Mo2Pd3Pt (Pmm2) was studied in r²SCAN, where its mean net atomic charge of Mo from Bader analysis equals 0.93 e, its mean net atomic charge of Pd from Bader analysis equals -0.39 e and its mean net atomic charge of Pt from Bader analysis equals -0.68 e.
Within r²SCAN, monoclinic Y-Cu-Ga compound Y4Cu2Ga5 (P2/m) is found to have a mean net atomic charge of Y from Bader analysis of 1.57 e, a mean net atomic charge of Cu from Bader analysis of -1.00 e and a mean net atomic charge of Ga from Bader analysis of -0.86 e.
Mg5Ga4 (C2/m) was studied in r²SCAN, where its mean net atomic charge of Mg from Bader analysis equals 1.50 e and its mean net atomic charge of Ga from Bader analysis equals -1.87 e.
Within r²SCAN+rVV10, tetragonal K2MnSnTe4 (potassium manganese tin telluride) (I-42m) is found to have a mean net atomic charge of K from Bader analysis of 0.80 e, a mean net atomic charge of Mn from Bader analysis of 0.97 e, a mean net atomic charge of Sn from Bader analysis of 0.79 e and a mean net atomic charge of Te from Bader analysis of -0.84 e.